Relaxed structures from a DFT study of C on Si's site near the interface of SiO2 on Si3N4

They can include metastable forms and reference structures, such as a clean host or a free molecule. Learned potentials proposed many of the starting structures, and made any amorphous part.

A periodic cell (CH22N162O150Si193, charge -2), relaxed in HSE06:
528
Lattice="11.3 11.3 0 -11.3 11.3 0 0.0291 0.0511 25.4063" pbc="T T T"
Si 1.033 8.055 0.024
O 8.434 8.91 0.019
O -4.981 10.157 0.134
Si -4.424 8.635 0.233
O 6.344 10.27 0.216
Si 6.88 8.733 0.282
Si -8.087 9.732 0.299
O -2.291 17.188 0.343
O -2.316 5.945 0.385
Si 3.154 9.924 0.353
O -0.9 10.632 0.371
O 10.507 10.617 0.367
N 1.799 17.786 0.366
N -0.584 19.183 0.431
O 1.823 6.734 0.477
N -0.596 7.93 0.48
O 4.879 6.155 0.611
Si -1.758 2.154 0.701
Si -1.676 13.592 0.714
N -7.097 8.381 0.815
O 5.007 17.233 0.806
O -0.314 2.781 0.929
Si 3.202 3.83 0.946
N 4.198 8.613 0.887
N 1.629 9.402 0.929
N 1.68 20.564 0.875
Si 1.174 1.992 1.02
O -0.228 14.292 0.969
Si -5.378 16.262 0.974
N -7.522 11.145 1.056
Si 1.134 13.36 1.105
Si 6.127 16.104 1.112
Si -5.792 10.951 1.248
N 3.755 11.295 1.186
N -3.021 14.458 1.218
N -3.03 3.069 1.338
Si 5.478 10.981 1.346
Si -1.297 6.666 1.416
Si 3.462 15.158 1.384
Si -1.314 17.931 1.389
N -5.099 12.428 1.5
N -6.394 14.912 1.491
N 6.232 12.403 1.703
O -8.69 13.75 1.738
N -4.659 7.989 1.831
O 2.522 13.885 1.753
N 5.07 14.858 1.791
Si 1.511 6.213 1.944
N 6.61 8.081 1.866
Si -0.746 11.171 1.916
Si 10.618 11.153 1.93
N 9.192 12.109 1.891
N -2.094 12.248 1.889
N -0.096 5.556 1.974
Si -3.608 12.991 2.014
N -0.107 16.848 1.997
Si 1.512 17.465 1.987
N 2.645 4.967 2.149
Si 7.747 12.899 2.169
N 0.66 0.899 2.272
N 0.619 12.23 2.254
N -4.323 16.667 2.338
N -4.179 5.301 2.442
Si -6.249 8.463 2.37
Si 5.022 8.542 2.411
N 2.693 16.298 2.378
Si -5.914 13.593 2.537
Si 1.273 9.266 2.606
Si 1.307 20.521 2.573
Si -3.364 15.287 2.693
Si -3.259 3.909 2.818
N -6.077 10.106 2.776
Si -7.542 11.063 2.848
Si 5.502 13.513 2.799
N -2.153 7.13 2.919
N -0.36 9.832 2.905
N 5.199 10.162 2.893
Si 3.743 11.101 2.946
Si -3.96 18.269 2.92
N -2.194 18.399 2.876
H -1.018 20.347 2.926
N -0.314 21.074 2.875
Si -3.901 6.941 2.955
H -1.055 9.098 2.98
N 1.447 7.606 3.093
N 1.473 18.872 3.094
N -4.36 13.975 3.292
Si -0.299 4.637 3.422
Si -0.372 15.943 3.427
H 3.578 7.011 3.463
N -8.9 10.205 3.501
N 2.361 10.246 3.55
N 7.065 13.897 3.486
H 3.56 18.335 3.481
N -6.992 12.603 3.564
N 0.893 3.451 3.701
N -1.795 3.879 3.736
Si 2.426 4.237 3.671
N -6.891 7.535 3.687
N 4.384 7.567 3.694
N 4.282 12.637 3.709
N -1.89 15.205 3.654
Si 0.712 1.725 3.815
N 0.826 14.765 3.768
Si 0.665 13.035 3.858
Si 2.332 15.574 3.882
H -1.651 13.016 3.984
H -1.573 1.891 4.095
N -0.828 1.346 4.491
Si -1.64 6.718 4.54
N -0.872 12.638 4.497
Si -1.689 18.024 4.512
N 2.434 5.669 4.601
N -0.134 6 4.639
N -4.482 7.387 4.585
N 6.802 7.395 4.573
N -0.176 17.323 4.631
Si 1.35 6.916 4.688
Si 1.303 18.246 4.732
N 2.38 17.003 4.762
N 3.46 3.544 4.878
N -9.333 12.469 4.902
N 1.911 12.484 4.95
Si -7.759 13.184 5.031
N 3.374 14.86 5.039
N -2.862 5.56 5.128
Si 5.22 7.233 5.143
Si -9.407 10.75 5.077
Si 1.867 10.751 5.123
N -2.894 16.861 5.116
Si -6.067 7.225 5.154
Si 3.478 13.202 5.151
H -3.987 13.797 5.161
H 7.417 13.8 5.21
Si -2.319 15.305 5.381
Si -2.253 4.029 5.451
N 0.306 10.424 5.695
N 0.325 21.738 5.667
Si -1.034 11.619 5.792
Si 10.279 11.633 5.781
N -2.066 19.089 5.832
Si 3.291 4.984 5.853
Si -3.521 6.853 5.92
N -2.041 7.782 5.854
N -3.304 14.009 5.898
Si -3.545 18.157 5.909
N 4.837 5.688 5.995
N 8.067 14.032 5.976
Si 3.285 16.325 5.976
N 4.853 16.984 6.021
N 1.875 7.674 6.184
N -8.241 10.156 6.229
N 1.832 19.021 6.228
H -0.405 4.966 6.349
N 3.042 10.156 6.265
N -2.392 10.684 6.276
N 8.914 10.696 6.272
H -0.47 16.236 6.276
H -5.758 10.683 6.396
H 5.53 10.694 6.422
N -1.107 4.3 6.648
N -6.25 8.287 6.557
N 5.052 8.295 6.551
N -7.122 12.855 6.639
N -1.141 15.536 6.573
N 4.147 12.85 6.717
Si -7.96 8.543 6.796
Si 3.343 8.527 6.785
Si -2.017 9.087 6.893
Si -7.029 11.153 6.937
Si -2.024 20.392 6.877
Si 4.259 11.144 6.979
N -0.586 0.846 7.336
N 2.269 5.147 7.297
N -0.59 12.155 7.336
N -4.309 6.564 7.396
Si 0.334 10.646 7.395
N 2.273 16.493 7.395
Si -5.539 16.583 7.401
Si 5.784 16.582 7.424
N -4.326 17.864 7.387
Si 0.348 21.941 7.368
Si -3.853 13.794 7.506
Si 7.466 13.803 7.554
N -5.252 14.856 7.625
Si 1.839 6.77 7.702
N -3.62 9.168 7.739
N 7.679 9.172 7.731
Si -3.335 10.9 7.739
Si 7.972 10.904 7.742
N 6.055 14.853 7.658
Si 1.82 18.114 7.749
Si -4.987 8.142 7.843
Si 6.31 8.147 7.836
N -4.517 12.173 7.898
N 6.79 12.18 7.923
N -0.553 20.587 7.942
N -0.556 9.287 7.958
Si -6.631 13.85 8.048
N -9.675 11.508 8.133
Si 4.668 13.861 8.1
Si -1.046 3.793 8.236
N 1.615 11.516 8.153
Si -1.059 15.091 8.183
N 0.584 3.151 8.275
N 3.159 7.678 8.31
N 0.581 14.466 8.252
N 3.16 19.009 8.33
Si 0.529 1.491 8.411
Si 0.523 12.805 8.412
N -2.375 2.721 8.516
N -2.392 14.018 8.467
Si 1.962 4.064 8.582
Si 1.947 15.373 8.633
N -7.091 10.857 8.672
N 4.207 10.851 8.707
N 4.886 5.541 8.831
N 4.898 16.853 8.844
N 0.589 6.941 8.907
N -8.039 14.381 8.852
N 3.259 14.405 8.899
N 0.581 18.266 8.952
N -2.44 11.174 9.18
N 8.867 11.161 9.187
Si -5.646 11.677 9.213
Si 5.656 11.679 9.236
Si 0.247 8.589 9.28
Si 0.231 19.918 9.294
Si 4.292 7.015 9.424
Si -8.707 10.973 9.414
Si 2.586 10.971 9.431
Si 4.292 18.324 9.435
N -5.687 8.153 9.463
N 5.609 8.151 9.455
N -1.083 16.16 9.534
N -1.078 4.865 9.577
Si -1.905 12.772 9.559
Si 9.411 12.754 9.575
H -6.026 16.283 9.581
H 5.271 16.296 9.602
N -6.208 13.168 9.68
N 5.085 13.164 9.716
N 1.696 9.54 9.852
N 1.689 20.856 9.857
N -0.21 1.26 9.973
N -0.223 12.583 9.969
H -1.974 16.233 10
N 1.727 4.842 10.12
H -1.897 4.788 10.16
Si 0.257 5.739 10.173
N 1.689 16.127 10.171
Si 0.232 17.04 10.187
N -4.847 10.663 10.293
N 6.457 10.656 10.301
Si -7.738 13.597 10.384
Si 3.554 13.598 10.42
Si -3.26 11.195 10.668
Si 8.046 11.182 10.674
N -8.888 12.292 10.654
N 2.4 12.294 10.671
Si -5.424 9.144 10.838
Si 5.869 9.137 10.834
N -0.387 8.665 10.874
N -0.392 19.994 10.893
N 3.872 6.486 11.02
H -2.5 7.029 11.031
N -2.861 12.89 10.969
N 8.447 12.875 10.978
N 3.862 17.785 11.029
H -2.495 18.356 11.025
Si 2.933 5.016 11.319
Si 2.919 16.318 11.346
Si 0.66 0.852 11.366
Si 1.177 9.2 11.447
Si 0.645 12.157 11.363
Si 1.185 20.51 11.454
Si -1.319 7.524 11.75
N -7.633 14.768 11.685
N 3.66 14.774 11.719
N -0.124 6.239 11.816
N -0.138 17.553 11.828
Si -1.322 18.846 11.761
O -4.232 8.748 11.906
O 7.058 8.742 11.906
N -6.811 9.157 11.92
N 4.483 9.152 11.916
N -2.587 10.767 12.216
N 8.705 10.754 12.228
Si -7.525 7.624 12.315
Si 3.77 7.62 12.307
N -10.326 10.672 12.271
N 0.949 10.665 12.256
N 2.043 8.002 12.384
N 2.045 19.309 12.388
Si -2.214 12.478 12.476
Si 9.086 12.463 12.488
N -0.506 1.575 12.597
N -0.509 12.889 12.592
O 2.234 5.402 12.749
O 2.23 16.715 12.776
Si 1.157 6.602 12.912
O -5.696 16.024 12.897
O 5.61 16.02 12.947
Si 1.152 17.916 12.922
Si -3.832 9.926 12.996
Si 7.447 9.924 12.996
N -5.187 11.045 13.035
N 6.092 11.039 13.039
Si -6.771 14.82 13.227
N -1.679 8.157 13.3
Si -6.659 10.223 13.32
Si 4.625 10.205 13.324
Si 4.523 14.822 13.26
N -1.681 19.46 13.318
H -1.099 8.964 13.504
O -8.005 11.106 13.518
O 3.275 11.079 13.523
H -1.119 20.279 13.521
O -5.886 13.527 13.574
O 5.399 13.52 13.587
N 4.663 7.028 13.741
O -3.254 12.943 13.659
O 8.032 12.933 13.66
N -6.624 7.039 13.751
Si -9.566 10.732 13.788
Si 1.706 10.722 13.778
O -3.84 18.051 13.843
Si -5.271 5.948 13.916
O -3.826 6.743 13.883
Si -4.779 12.437 13.948
Si -5.277 17.246 13.875
Si 6.507 12.428 13.951
Si 0.117 1.849 14.142
Si 0.123 13.164 14.134
O 1.155 3.073 14.238
O 1.181 14.372 14.215
O 0.834 6.863 14.489
Si -2.857 7.921 14.52
O 0.85 18.183 14.505
Si -2.885 19.22 14.509
O 3.592 3.715 14.582
N -3.695 9.427 14.649
N 7.586 9.426 14.646
O -10.34 11.851 14.614
O 0.949 11.855 14.6
O 3.597 15.017 14.621
O 1.495 9.404 14.652
O 1.551 20.715 14.673
N -6.416 9.531 14.903
N 4.874 9.503 14.906
O -1.067 2.051 15.198
Si -6.75 7.903 15.245
Si 4.525 7.873 15.245
O -1.04 13.411 15.203
O -5.063 5.151 15.323
O -5.051 16.43 15.261
Si 2.26 3.263 15.424
Si 1.522 8.003 15.44
Si 2.247 14.564 15.435
O -4.885 11.821 15.461
O 6.4 11.813 15.464
Si 1.559 19.311 15.453
Si -4.978 10.181 15.635
Si 6.303 10.173 15.632
O 3.042 7.606 15.795
O 3.078 18.914 15.823
O -2.127 7.703 15.942
O -2.204 18.999 15.952
O -8.821 13.139 16.221
O 2.436 13.145 16.249
O 5.597 7.301 16.348
O -5.63 7.383 16.323
O 1.573 4.319 16.491
O 1.538 15.644 16.47
Si -4.918 5.959 16.714
Si -4.977 17.168 16.693
Si -1.034 1.938 16.803
Si -1.028 13.227 16.803
O -0.814 17.047 16.849
O -0.7 5.792 16.926
O 0.828 8.232 16.863
O 0.85 19.526 16.877
O -5.091 9.952 17.245
O 6.188 9.955 17.244
O -2.509 12.781 17.183
O 8.803 12.769 17.228
Si -2.022 18.043 17.243
O 0.154 0.97 17.282
O -3.424 6.087 17.33
Si -1.936 6.775 17.26
O 0.124 12.204 17.256
O -3.497 17.35 17.339
Si 1.727 12.144 17.381
Si -9.539 12.18 17.373
Si 0.212 15.928 17.412
O -0.745 3.355 17.462
Si 0.262 4.604 17.455
O 2.022 10.528 17.496
O -9.303 10.551 17.501
O -0.688 14.608 17.528
O -5.799 16.183 17.63
O 5.514 16.423 17.746
Si 1.29 9.184 18.116
Si 1.243 20.526 18.108
O 4.697 14.095 18.397
Si -5.396 10.733 18.646
Si 5.868 10.766 18.624
Si -3.238 13.022 18.598
Si 8.006 13.082 18.588
O 7.299 14.539 18.564
O -1.655 18.79 18.646
O -1.591 7.493 18.674
O 4.418 11.466 18.741
O -4.401 11.963 18.746
O 6.873 11.992 18.736
O 2.289 12.846 18.73
O -8.952 12.868 18.706
O -3.908 14.492 18.657
Si 5.829 15.201 18.739
O -0.186 20.951 18.746
O -0.114 9.64 18.783
O -6.858 11.412 18.775
O -6.512 14.078 18.82
Si -5.354 15.208 18.838
O 0.584 16.355 18.906
O 0.672 4.843 18.979
O 2.182 8.262 19.122
Si 3.848 12.93 19.144
O 2.122 19.668 19.192
Si -7.442 12.84 19.289
Si -1.234 8.799 19.604
Si -1.318 20.11 19.552
O -2.133 12.693 19.715
O -2.663 9.525 19.786
O 8.582 9.572 19.772
O 9.047 12.872 19.792
O 6.063 9.849 19.941
O -5.178 9.802 19.955
O -5.213 16.229 20.072
O 5.778 15.91 20.18
O 3.854 17.824 20.2
O 3.86 6.407 20.256
Si 2.566 7.392 20.486
Si 0.742 16.236 20.51
Si 2.526 18.731 20.476
Si 0.829 4.87 20.593
O 3.93 13.385 20.688
O 1.853 15.084 20.726
O 1.34 6.378 20.89
Si -3.834 9.791 20.88
Si 7.397 9.835 20.869
O -7.599 13.016 20.874
O 1.327 17.709 20.911
O 1.917 3.737 20.963
Si 4.966 5.539 21.085
O -0.632 8.678 21.099
Si 4.86 16.887 21.086
O -0.702 19.986 21.061
Si -2.171 12.192 21.261
Si 9.043 12.27 21.293
O -0.636 15.819 21.301
O -0.561 4.479 21.392
O -3.495 11.253 21.527
O 7.732 11.308 21.525
O 10.307 11.303 21.549
Si 3.138 14.516 21.525
O 2.919 8.433 21.632
O -0.879 11.298 21.598
O -6.903 15.425 21.644
Si -8.094 14.356 21.658
O 2.902 19.702 21.724
O -5.507 6.517 21.987
O -3.986 8.652 22.018
O 7.262 8.681 21.979
O -2.257 13.628 22.02
O 4.014 15.812 21.955
O 5.738 6.495 22.122
Si -0.438 21.205 22.135
O -2.121 2.314 22.181
Si -0.251 9.888 22.182
O 1.144 21.503 22.331
O 1.308 10.085 22.392
Si -1.266 14.831 22.476
Si -1.113 3.522 22.612
O 2.66 13.761 22.84
Si -4.474 7.366 22.89
Si 6.783 7.43 22.929
Si 2.207 20.462 22.961
Si 2.455 8.957 23.133
O -8.498 13.723 23.083
O -0.013 14.017 23.065
O 0.2 2.84 23.23
O -3.221 6.416 23.284
O -3.21 17.83 23.291
O -1.138 9.527 23.503
O -1.148 20.787 23.519
N 3.391 5.195 23.668
Si 1.42 14.254 23.719
O -2.062 15.613 23.651
O -1.934 4.301 23.773
O 1.479 15.934 23.759
O 1.278 19.423 23.793
O 3.564 7.766 23.879
O 1.161 8.198 23.855
Si 1.53 2.49 24.04
O 3.685 17.84 24.03
O -8.068 9.793 24.051
O 3.102 10.141 24.152
N -5.184 7.778 24.395
N 6.165 7.919 24.433
Si -3.02 16.68 24.425
Si -2.958 5.339 24.477
Si 2.548 16.812 24.615
C 3.569 4.72 24.7
H 9.344 13.023 24.746
H -1.718 13.104 24.766
O -9.956 12.488 24.997
O 1.519 13.228 24.963
O -4.456 16.154 24.987
O -4.372 4.741 25.055
Si 4.591 7.525 25.053
Si -1.347 9.302 25.074
Si -1.328 20.613 25.119
Si -6.586 7.172 25.15
O 3.344 15.545 25.238
O 1.757 3.505 25.308
O -2.867 8.874 25.287
Si 1.07 19.294 25.388
